Simulation summary

one adsorbed Sb atom on the bare (110) surface of NiAl; r2SCAN+rVV10; nearest-neighbor Ni distance at the saddle point of the minimum-barrier hop 2.44 Å; adatom height at the transition state of the easiest hop, relative to the clean surface's outermost atom 2.02 Å; Bader charge at the saddle point of the lowest-barrier hop -0.54 e; absolute Hirshfeld spin moment of the adatom at the saddle point of the easiest hop 0.00 Bohr magnetons
In monomer on Ni(111); RPBE; shortest interatomic distance to Ni at the equilibrium adsorption site (lowest in energy) 2.69 Å; Δz from the clean surface's topmost atom, at the most stable binding site 2.28 Å; Bader charge at the preferred adsorption site 0.41 e; size of the adatom's Hirshfeld spin moment at its lowest-energy binding site 0.12 Bohr magnetons; energy in the hcp hollow less that in the fcc hollow 0.001 eV
single adatom of Co on the Cu(111) substrate capped with one pseudomorphic Ni layer; PBEsol (remark: the added element's arrangement is assumed); nearest-neighbor Ni distance at the saddle point of the minimum-barrier hop 2.15 Å; adatom height at the transition state of the easiest hop, relative to the clean surface's outermost atom 1.53 Å; Bader charge at the saddle point of the lowest-barrier hop 0.19 e; absolute Hirshfeld spin moment of the adatom at the saddle point of the easiest hop 2.19 Bohr magnetons